Calculated properties

DFT-r2SCAN run on Ca3CrS5 (P63/mcm) finished: minimum plasma energy over polarizations = 0.09 eV, principal plasma energy ratio ħω_p,mid/ħω_p,max = 0.02, α_sol (flat surface) = 69 %, daylight transmittance at a film thickness of 10 nm = 73 %, −ε_1/ε_2 at 633 nm = 0.00, 633 nm reflectivity = 20 %
r2SCAN+rVV10 run on Y2GeO2 (I4/mmm) finished: minimum plasma energy over polarizations = 0.85 eV, principal plasma energy ratio ħω_p,mid/ħω_p,max = 1, α_sol (flat surface) = 44 %, daylight transmittance at a film thickness of 10 nm = 96 %, −ε_1/ε_2 at 633 nm = 1.42, 633 nm reflectivity = 66 %